Computed values

Formula, Symmetry, Theory, Result
Ga2AlN3, Imm2, r²SCAN, Ga RMS displacement per axis at 0 K 0.035 Å; Al RMS displacement per axis at 0 K 0.042 Å; N RMS displacement per axis at 0 K 0.048 Å
hexagonal Zr₅CuSb₃, P6₃/mcm, r²SCAN, Zr RMS displacement per axis at 0 K 0.036 Å; Cu RMS displacement per axis at 0 K 0.045 Å; Sb RMS displacement per axis at 0 K 0.034 Å
orthorhombic In₂SiO₅, Pnnm, r²SCAN, In RMS displacement per axis at 0 K 0.034 Å; Si RMS displacement per axis at 0 K 0.040 Å; O RMS displacement per axis at 0 K 0.057 Å
SrZnPF, P4/nmm, r²SCAN, Sr RMS displacement per axis at 0 K 0.042 Å; Zn RMS displacement per axis at 0 K 0.047 Å; P RMS displacement per axis at 0 K 0.051 Å; F RMS displacement per axis at 0 K 0.061 Å